- MoNi12Al3 intermetallic [P4/mmm, No. 123]: DFT (r2SCAN) number of 4d electrons per molybdenum atom in filled states 5.3, EF-referenced center of mass of the occupied Mo 4d partial DOS -3.90 eV, number of 3d electrons per nickel atom in filled states 8.9, EF-referenced center of mass of the occupied Ni 3d partial DOS -2.17 eV, number of 3p electrons per aluminum atom in filled states 2.4, EF-referenced center of mass of the occupied Al 3p partial DOS -4.37 eV
- Sc2CoCuIn4 intermetallic [Amm2, No. 38]: DFT (r2SCAN) V/N 19.3 Å³ per atom
- PuH2I3 [P-1, No. 2]: r²SCAN+rVV10 number of 6d electrons per plutonium atom in filled states 2.0, number of 5f electrons per plutonium atom in filled states 5.3, occupied Pu 5f band center relative to the valence band maximum -0.64 eV, number of 1s electrons per hydrogen atom in filled states 1.0, occupied H 1s band center relative to the valence band maximum -5.12 eV, number of 5p electrons per iodine atom in filled states 5.2
- Y3GeO7 [C2221, No. 20]: DFT (r2SCAN) magnetization 0.084 T
- MnCrVSe4 (manganese chromium vanadium selenide) [Cm, No. 8]: DFT (r2SCAN) local magnetic moment on Mn 4.14 μ_B, local magnetic moment on Cr 3.19 μ_B, local magnetic moment on V 2.07 μ_B
- Pd3Au2In4 intermetallic [C2/m, No. 12]: DFT (r2SCAN) interband contribution to ε2 at 3 eV 10, interband contribution to ε2 at 5 eV 5.8
- Ni4SbAs [Imma, No. 74]: DFT (r2SCAN) V/N 13.7 Å³ per atom
- Zr3PdC [Cmcm]: DFT (r2SCAN) ε1 at 633 nm -2.5, imaginary part of the dielectric function at 633 nm 19
- Sc4MgCo3 intermetallic [P4/mmm, No. 123]: DFT (r2SCAN) average interband contribution to Im(ε) in the 800–2500 nm range 24
- TaCuSn2 [P4/nmm]: DFT (r2SCAN) K0 126 GPa
- MoPt6In intermetallic [P4/mmm, No. 123]: DFT (r2SCAN) local magnetic moment on Mo 0.87 μ_B
- Ba2GdCmO6 [Fm-3m, No. 225]: DFT (r2SCAN) V/N 16.8 Å³ per atom
- LaMnCuP2 (lanthanum manganese copper phosphide) [I-4m2, No. 119]: DFT (r2SCAN) shear modulus 41.1 GPa, Young's modulus E 107 GPa, Poisson coefficient 0.30, mass density 5.91 g/cm3, bulk modulus under hydrostatic loading 88.2 GPa, elastic anisotropy (universal index) 0.59
- C10H12Cl2CuO6 [C2/c, No. 15]: r²SCAN+rVV10 E_hull 262 meV atom⁻¹, cohesive energy 4.60 eV/atom, mass density 1.96 g/cm3
- Pt8Cu2Sb [C2/m]: DFT (r2SCAN) spectral reflectance R(λ) at 450 nm 59 %, spectral reflectance R(λ) at 550 nm 64 %, spectral reflectance R(λ) at 633 nm 66 %, spectral reflectance R(λ) at 650 nm 67 %
- C14H10CuO4 [P21/c]: r²SCAN+rVV10 magnetization 0.041 T
- ZrSnS2 [P63/mmc]: DFT (r2SCAN) L* value 66, a* coordinate in CIELAB color space 9, CIE b* 0.00, chroma (C*ab) 9
- Zn4FeSe5 (zinc iron selenide) [Cm, No. 8]: DFT (r2SCAN) maximum spin moment within an atomic sphere 3.32 μ_B
- MgZn3 intermetallic [P63/mmc, No. 194]: DFT (r2SCAN) width of the hyperbolic region 0.00 eV, average interband contribution to Im(ε) in the 800–2500 nm range 78
- Mg14NiVO16 [Pmmm]: r²SCAN+U m*h,a 37 m₀, c-axis hole effective mass 37 m₀
- Nb3Mn8Zn intermetallic [Cm, No. 8]: DFT (r2SCAN) mean Nb Bader volume 16.3 Å³, mean Mn Bader volume 13.7 Å³, mean Zn Bader volume 14.8 Å³
- SrZnIn6 intermetallic [P4/mmm, No. 123]: DFT (r2SCAN) interband contribution to ε2 at 3 eV 14, interband contribution to ε2 at 5 eV 2.4
- La6SnAs2Te3 [C2/m, No. 12]: r²SCAN+rVV10 stiffness coefficient c11 139 GPa, stiffness coefficient c12 19.1 GPa, stiffness coefficient c13 24.3 GPa, stiffness coefficient c22 106 GPa, stiffness coefficient c23 60.0 GPa, stiffness coefficient c33 98.3 GPa
- Y2Pt8Sb (yttrium platinum antimonide) [Amm2, No. 38]: DFT (r2SCAN) Y 4d partial density of states at the Fermi level per eV per Y atom 0.26, Pt 5d partial density of states at the Fermi level per eV per Pt atom 0.35, Sb 5s partial density of states at the Fermi level per eV per Sb atom 0.062, Sb 5p partial density of states at the Fermi level per eV per Sb atom 0.29